Computed values

r2SCAN+U gives tetragonal LiNiVO4 (P4122, tetragonal) (remark: the magnetic order is undecided) a site magnetic moment (max.) of 1.67 Bohr magnetons, a magnetic polarization J of 0.34 T and an energy change from FM to the most stable non-FM ordering of 0.0 meV per magnetic atom.
r2SCAN+rVV10 predicts that tetragonal Er2SnTe (I41/amd, tetragonal) has a volume per atom of 28.6 A^3/atom.
r2SCAN predicts that the tetragonal ZrCu6Si2(112) surface (P4/mmm, tetragonal) has a work function of 4.66 eV.
r2SCAN predicts that Rb2Be2Si2O7 (Pnn2) has a magnetic moment per atom of 0.00 Bohr magnetons per atom.
r2SCAN gives hexagonal CoGa2Al6 (P-62m, hexagonal) a volume per atom of 15.6 A^3/atom.
r2SCAN predicts that the (10-2) surface of BaPd2S4 (P21/m) has a surface energy γ of 0.65 J/m^2.
r2SCAN+rVV10 gives cubic CaSn3 (Pm-3m, cubic) a ρ of 6.29 g/cm3, a signed distance to the hull of all other phases (positive above) of 16 meV atom⁻¹, a cohesive energy Ec of 3.56 eV/atom and a DOS at the Fermi level of 0.24 per eV per atom. In experiments on it, the density is 5.989 g/cm³ (298 K).
r2SCAN gives the orthorhombic YbZn2(011) surface (Imma, orthorhombic) an adsorption energy of intact CH4 (r²SCAN) of -0.21 eV.